Calculated properties

the dissociation of adsorbed HCOOH into adsorbed HCOO and H on Cl-precovered Ru(0001) (5.9 Cl atoms per nm²) (slab cell with a surface area of 1.02 nm²) was studied in harmonic transition-state theory on RPBE//rev-vdW-DF2 (remark: any barrier to entering the layer is left out), where its log10(sr) at 300 °C, with sr the reactive sticking coefficient without blocking by the layer equals -7.0. HI(ads) → H(ads) + I(ads) on Mo(110) at 10.7 nm⁻² F precoverage (slab cell with a surface area of 1.12 nm²) was studied in harmonic transition-state theory on r2SCAN+rVV10//rev-vdW-DF2 (remark: the same calculation in rev-vdW-DF2 missed its lab check on clean surfaces' barriers; the layer has a lower arrangement that the search missed; the layer rearranges into a higher form than its reference, and a lower one may exist; any barrier to entering the layer is left out; the saddle is mainly another motion than the bond's breaking), where its log10(sr) at 300 °C, with sr the reactive sticking coefficient without blocking by the layer equals 0.0.